In experiments on PbCl2 (Pnma), the formation enthalpy is -359.4 kJ/mol, or -1.242 eV/atom (298 K). We ran PET-OMat-S (machine-learned potential) on PbCl$_2$ (plumbous chloride) in Fm$\bar{3}$m, No. 225 and found that its E$_f$ is -1.34 eV per atom. When BiZn$_5$Ba$_4$ in C2/m, No. 12 is calculated with HSE, the E$_f$ is -0.29 eV per atom.